First-principles data

When a (101) slab of tetragonal zirconium oxysulfide (P4/nmm) (S-terminated, with O beneath) is calculated with r²SCAN, the perpendicular relaxation of the outermost sulfur atoms away from the slab's central plane is 0.04 Å.